First-principles data

- orthorhombic C₈H₁₆B₂CaN₄ in Ccce, No. 68: r2SCAN+rVV10 effective hole mass for density of states calculations 3.0 m_e, hole effective density of states (Nv) at 300 K 1.3e+20 per cm³, ΔE(VB1–VB2) 0.02 eV
- rhombohedral Na₆O₆Pu in R3̄, No. 148: r²SCAN conduction-band effective mass 20.00 m_e
- orthorhombic IrSiY in Pnma, No. 62: r²SCAN interband ε2 at 0.5 eV 28, interband ε2 at 0.75 eV 20, interband ε2 at 1 eV 22, interband ε2 at 1.25 eV 21, interband ε2 at 1.5 eV 20, interband ε2 at 2 eV 13
- orthorhombic AuFePd in Cmcm, No. 63: r²SCAN plasma frequency 6.17 eV, √⟨v_F²⟩ 5.62 ×10⁵ m/s, product of resistivity and mean free path 9.93 ×10⁻¹⁶ Ω m², ωp,min 5.79 eV, maximum plasma frequency 6.60 eV, product of bulk resistivity and mean free path (ρ0λ) along the optimal axis 7.66 ×10⁻¹⁶ Ω m²
- tetragonal C₁₂H₃₆Cl₂P₄W in I4̄2m, No. 121: HSE calculated E_gap 2.39 eV
- Cs2LaBiSe4 in P2/m: r2SCAN shifted to the HSE06 gap+SOC long-wavelength refractive index 2.63, optical permittivity ε_opt 6.91, n at 589 nm 3.18, birefringence Δn at long wavelengths 0.226, birefringence at a wavelength of 589 nm 0.567, direct absorption edge (α = 1 μm⁻¹) 2.11 eV
- hexagonal CrIr₆Nb in P6̄m2, No. 187: r²SCAN size of the Cr NMR quadrupolar coupling CQ 3.16 MHz, highest Cr NQR frequency 1.58 MHz
- monoclinic CrF₆H₂K in C2/c, No. 15: r2SCAN+U shifted to the HSE06 gap refractive index at 589 nm for light polarized almost perpendicular to the bc plane 1.38, refractive index at 589 nm at 6° to the c axis 1.43, refractive index for 589 nm light polarised parallel to the b-axis 1.43